Calculations on tetragonal barium molybdate with r²SCAN yield a per-axis rms displacement of Ba atoms from equilibrium at 0 K of 0.038 Å, a per-axis rms displacement of Mo atoms from equilibrium at 0 K of 0.038 Å and a per-axis rms displacement of O atoms from equilibrium at 0 K of 0.066 Å.
Calculations on electrons as charge carriers in tetragonal Zn2SiTe4 [I-42m] with r2SCAN + spin-orbit coupling yield a thermopower at 300 K for a doping level of 1e+18 cm⁻³ of -426 μV/K, a thermopower at 300 K for a doping level of 1e+19 cm⁻³ of -234 μV/K, a thermopower at 300 K for a doping level of 1e+20 cm⁻³ of -83 μV/K and a thermopower at 300 K for a doping level of 1e+21 cm⁻³ of -40 μV/K.